- elementary step Al(CH₃)₃I* → Al(CH₃)₃* + I* on the Al/Cu-terminated η2-CuAl(001) surface, with cell axes ordered b < c < a: RPBE//rev-vdW-DF2 (remark: only an estimate, as no saddle converged) barrier height from the adsorbed reactant to the transition state 0.40 eV
- amorphous Ga-Zn oxide (Ga:Zn = 5:1), O atom (bonded to 2 Ga and 1 Zn; 3.06 Å from the defect) at interstitial H (charge +1; as a hydroxyl; nearest metals Ga at 2.3 Å, Zn at 2.3 Å, Ga at 2.7 Å, Ga at 3.0 Å and Ga at 3.6 Å): r2SCAN (remark: such values missed their lab check; a learned potential made the glass) C_Q (e²qQ/h) of ¹⁷O 4.23 MHz, η_Q 0.18
- cubic SrTiO₃ (Pm-3m) with La/(La+Sr) = 3.7% (6.2×10²⁰ cm⁻³), periodic charge-neutral doping, pristine r2SCAN lattice constants, SOC not included: TASK on r²SCAN geometries (remark: not checked against measurements; forms that distort the whole host were lower) rms electron–defect scattering matrix element of the dopant multiplied by supercell volume Ω, for q = 0.54 Å⁻¹ at 0.04 eV from the conduction band edge 2 eV Å³
- AlSb (aluminum antimonide) [F4̄3m, no. 216], Sb primary knock-on atom (PKA), PKA bonded to 4 Al, 144-atom supercell, T = 0 K, recoil about 3° off [111] and 68° from the direction to a bonded neighbor, impact parameter 2.3 Å with the Al atom 4.6 Å ahead, single trajectory at a PKA energy of 13.1 eV: r2SCAN (remark: not checked against measurements) stored defect energy after relaxation 6.67 eV
- coherent, periodic (001) multilayer of perovskite-phase BaTiO₃ and BaZrO₃, 1:1 layering, zero stress, Amm2: PBEsol (remark: not checked against measurements; its symmetry isn't settled; a negative frequency is imaginary) lowest zone-centre optical mode frequency (40-atom cell, LO–TO splitting neglected) -26 1/cm, frequency of the highest zone-center optical mode (40 atoms per cell, no LO/TO splitting) 812 1/cm
- substitutional N on the O site in amorphous In-Ga-O (In:Ga = 1:5): HSE06 (remark: a learned potential made the glass; not checked against measurements, and a related check on crystals missed) site-to-site standard deviation of the +1/-1 thermodynamic transition level 0.34 eV, standard deviation over sites of the (+1/-1) transition level above the valence band maximum 0.30 eV
- chlorine-passivated Si₀.₅Ge₀.₅(100)-2×1 surface with a single Cl bonded to every dimer atom, etch step (*Si)GeCl3 + *Si-Cl → *Si-*Si + GeCl4(g), where the two that stay were already bonded before the step (GeCl4 leaving, with a neighbour's Cl; once the site has reacted with 2 HCl), initial d(Ge-Cl) = 2.15, 2.15, 2.15 Å and d(Ge-Si) = 2.43 Å at the reacting Ge, 2.43 Å bond broken, cell area 1.22 nm²: HSE06-D3(BJ)//r²SCAN+rVV10 with a ωB97M-V cluster correction (remark: r2SCAN+rVV10 missed its lab check on desorption; includes the strain of a crowded layer; may include the relief of strain in an etched pit; one random arrangement of the alloy) ΔE for the reaction giving separated products 2.08 eV
- antipolar Pbca phase of HfO₂ with La substituted on 6.25% of the cation sites and 1.56% of the O sites vacant for charge compensation, epitaxially strained to the (111) plane of the polar phase at -1% biaxial strain, in its own lowest-energy orientation, single Hf₃₀La₂O₆₃ SQS: r²SCAN+rVV10 average Bader charge per La atom 2.13 e, average Bader charge per Hf atom 2.72 e, average Bader charge per O atom -1.36 e
- bare monoclinic ZrO2(-111), Cl atom (bonded to B, and to Zr of the surface; one of 2 alike) of intact adsorbed BCl3, coverage 0.75 per nm²: r²SCAN on r²SCAN+rVV10 geometries net Bader charge of the chlorine atom in the ground state -0.68 e, Bader atomic charge q(Cl) in the core-hole final state, hole charge counted 0.02 e, change in adsorbate Bader electron population from the ground state to the core-hole state (overestimates electron transfer) 0.20, peak-to-peak variation of the initial-state chlorine 2p3/2 shift among like atoms 0.16 eV
- Rh adatom on single-layer 1T-SnS₂: rev-vdW-DF2 (remark: the same calculation in r2SCAN+rVV10 missed its lab check on metal adatoms) E_b of the adatom relative to the free atom (negative = bound) -5.165 eV
- GaN (gallium nitride) [P6₃mc, no. 186], N primary knock-on atom (PKA), wurtzite, coordinated by 4 Ga, 192-atom supercell at 0 K, recoil direction about 3° from [112̄0] and 38° from the direction to a bonded neighbor, impact parameter 0.2 Å with the N atom 3.2 Å ahead, single trajectory at a recoil energy of 15.7 eV: HSE06 on r²SCAN geometries (remark: not checked against measurements) stored defect energy after relaxation 7.42 eV
- beta-Si₃N₄, magnesium substitutional on silicon next to a phosphorus substitutional on silicon, charge 0, spin 1/2, about C1 symmetry, nucleus: Mg with 4 N at 1.92 to 2.00 Å, part of the defect, 2.0 Å from the atom with the most spin: PBEsol on HSE06 geometries spin density integrated over the atom's Voronoi cell 0.000 electrons
- gas-phase protolysis NiCp2 + HBr → NiCpBr + CpH: ωB97M-V//ωB97X-D3(BJ) (remark: this method missed its lab check on transition metals' reaction enthalpies) ΔH_r(T = 298 K) -6.7 kJ mol⁻¹, Δ_rG(100 °C, 1 bar) -20.7 kJ mol⁻¹, Δ_rG(200 °C, 1 bar) -24.0 kJ mol⁻¹, Δ_rG(300 °C, 1 bar) -27.0 kJ mol⁻¹, Δ_rG(400 °C, 1 bar) -29.8 kJ mol⁻¹
- hydroxylated wz-ZnO(0001) (5.6 μ-OH nm⁻²), O atom (in CH3O; bonded to C, and to 3 Zn of the surface) of the adsorbed product of the step OH* + MeOH → OMe* + H2O, surface concentration Γ = 0.92 nm⁻²: r²SCAN on r²SCAN+rVV10 geometries (remark: the slab has an unscreened polarization field; the product may have lower forms) net Bader charge of the oxygen atom in the ground state -1.21 e, Bader atomic charge q(O) in the core-hole final state, hole charge counted -0.74 e, change in adsorbate Bader electron population from the ground state to the core-hole state (overestimates electron transfer) 0.30
- anatase TiO₂ (I41/amd) containing 9.1×10²⁰ cm⁻³ substitutional Zr on Ti sites (3.12% site fraction), periodic charge-neutral doping, pristine r2SCAN lattice constants, SOC not included: TASK on r²SCAN geometries (remark: not checked against measurements) computed E_C − E_V of the undoped host 2.990 eV, computed gap between occupied and unoccupied bands of the doped supercell at the sampled k-points 3.018 eV
- six-coordinate site of α-AlF₃(011̄2), reaction Al(py)2* + 3 F* → Al vacancy + AlF3(py)2(g) (py = pyridine) at a top Al atom (originally bonded to 6 F), 1.92 nm² surface cell: rev-vdW-DF2//r²SCAN+rVV10 (remark: not checked against measurements; a state may be metastable) energy cost of releasing the etch product from the surface into the gas phase 4.46 eV
- ferroelectric Pca2_1 Hf₀.₅Zr₀.₅O₂(001) film sandwiched between W(110) electrodes under short-circuit conditions, 8 cation planes thick, ordered alloy, bcc W strained to fit the film, abrupt single-domain model, polarization counted from cubic fluorite, with 1/2 O added and 1/2 H added for each outermost cation at its top interface: LDA on r²SCAN+rVV10 geometries (remark: not checked against measurements; such voltages were far off in lab checks, mostly with the wrong sign) built-in voltage (Φ_Bn,top − Φ_Bn,bottom)/q at D = 0 -0.09 V
- reaction Al(N(CH3)2)3* → Al(N(CH3)2)2* + N(CH3)2* on Al-terminated RuAl(100) precovered with 2.5 (Cp) per nm², surface cell area 1.61 nm²: harmonic transition-state theory on r²SCAN+rVV10//rev-vdW-DF2 (remark: the same calculation in rev-vdW-DF2 missed its lab check on clean surfaces' barriers; any barrier to entering the layer is left out; may be too fast, as any rise to the separated fragments isn't counted) log10 of the reactive sticking coefficient at 300 °C, neglecting site blocking by the layer -6.8
- CH2CHNCH2 adsorbed on Al-terminated Ni2Al3(10-11): rev-vdW-DF2 d_min(C–Al), adsorbate C to surface Al 2.06 angstrom, d_min(N–Al), adsorbate N to surface Al 2.00 angstrom, longest carbon-hydrogen bond length in the adsorbate 1.10 angstrom, r(C–C) within the adsorbate 1.44 angstrom, longest carbon-nitrogen bond length in the adsorbate 1.47 angstrom
- clean (110) surface of InP, etch step *PH2 + *PH → *P + PH3(g) (PH3 forming from PH2 and a neighbouring PH; once the site has reacted with 3 HBr), 1.47 nm² surface cell: r²SCAN+rVV10 (remark: the reference surface relaxed to a lower form; the saddle covers only a later part of the step) Bader charge of the reacting H atom at the transition state 0.08 e
- TaSi₂ (tantalum silicide) [P6₂22, no. 180], yttrium diffusing by the vacancy mechanism, replacing tantalum, with a tantalum-site vacancy as its partner: r2SCAN (remark: not checked against measurements; an upper bound; activation energies built on it missed their lab check) E_m along [001] 5.90 eV, upper bound on the 3D migration barrier 5.92 eV, highest transition-state energy among the impurity hops, referenced to the ground-state impurity–vacancy complex 4.79 eV
- O vacancy near the interface of SiO₂ on Si₀.₂₅Ge₀.₇₅(001) at its own lattice constant, 1.4 Å into the amorphous SiO2 from interface 1, total charge 0, reaction: Si-Si + H2 → Si-H + H-Si: r²SCAN + transition-state theory with a kT/h prefactor (remark: one path at one site in one model; the products have a lower arrangement; not checked against measurements) zero-point-corrected log10 of the reverse reaction rate in s⁻¹ at 125 °C -8.6, zero-point-corrected log10 of the reverse reaction rate in s⁻¹ at 400 °C 0.4
- perovskite SrZrO₃ supercell of 8 formula units with 1 Zr replaced by Y and another 1 by Ta, most stable configuration found, fully relaxed (zero stress), space group P1̄, a ≤ b ≤ c in pseudocubic setting, single domain, clamped, 0 K: LDA (remark: the same calculation in r2SCAN+rVV10 missed its lab check) smallest principal component of the static permittivity tensor 30.3, intermediate principal static relative permittivity 37.6, largest principal zero-frequency dielectric constant 42.5
- SiH₂Cl₂ adsorbed on the N(CH₃)₂-precovered Si-terminated NbSi₂(101̄2) surface (3.9 N(CH₃)₂/nm²), surface cell area 1.53 nm²: r²SCAN+rVV10//rev-vdW-DF2 (remark: the same calculation in rev-vdW-DF2 missed its lab check on clean surfaces; an adsorbed state may be short-lived; it may split as it lands) E_ads (negative if bound) -0.38 eV